Simulation summary

Formula  Case  Method  Remark  Result
a-InGaZnO₄ obtained at a quenching rate of 3 K ps⁻¹  Ga atom (bonded to 5 O; 3.67 Å from the defect) at interstitial H (charge -1; as H on metal; nearest metals Zn at 1.6 Å, Ga at 2.0 Å, Zn at 2.2 Å, Zn at 2.8 Å and Ga at 2.9 Å)  HSE06 on r2SCAN geometries  such values missed their lab check; a learned potential made the glass; usually not the lowest form at this charge  ⁷¹Ga QCC (C_Q) 29.2 MHz
amorphous ternary oxide containing gallium and zinc in a mole ratio of 2 to 1  Ga atom (bonded to 5 O; 3.89 Å from the defect) at an O vacancy holding one H (charge -1; as H on metal; the missing O was bonded to 3 Ga; nearest metals Ga at 1.9 Å, Ga at 1.9 Å, Ga at 2.3 Å, Zn at 3.2 Å and Ga at 3.3 Å)  LAK on r2SCAN geometries  such values missed their lab check; a learned potential made the glass; metals trap two of the electrons, and in HSE06 such forms are almost never as stable as charge +1  ⁷¹Ga QCC (C_Q) -17.6 MHz
amorphous ternary oxide containing indium and gallium in a mole ratio of 3 to 1  Ga atom (bonded to 5 O at 1.89 to 2.00 Å), quenched sample no. 1, free of defects  r2SCAN  such values missed their lab check; a learned potential made the glass; the sign means little, as η is near 1  ⁷¹Ga QCC (C_Q) 24.3 MHz; electric-field-gradient (EFG) asymmetry η 0.92
amorphous ternary oxide containing indium and gallium in a mole ratio of 1 to 5  Ga atom (bonded to 5 O; to 6 O without the defect; 2.49 Å from the defect) at an O vacancy (charge +2; the missing O was bonded to 1 In and 2 Ga; nearest metals Ga at 2.0 Å, In at 2.4 Å, Ga at 2.5 Å, Ga at 3.4 Å and Ga at 3.7 Å)  LAK on r2SCAN geometries  such values missed their lab check; a learned potential made the glass; the structure isn't a minimum in HSE06; includes a lasting rearrangement of the glass  ⁷¹Ga QCC (C_Q) 24.4 MHz